Crystal  Symmetry  System  Method  d_min(Mo–Mo) at peak stress (neighbor pairs of the unstrained lattice) [Å]  Length of the longest original Mo–Mo bond at the stress maximum [Å]  d_min(Mo–Fe) at peak stress (neighbor pairs of the unstrained lattice) [Å]  max. Mo-Fe interatomic distance at max. stress (zero-strain neighbor list) [Å]
molybdenum  No. 229  ordered substitutional alloy with Fe occupying 1/16 of the Mo sites, charge-neutral Mo15Fe cell with Pm-3m symmetry, uniaxial tensile loading along [100], all other stress components relaxed to zero  r2SCAN meta-GGA  2.77  3.54  2.77  3.53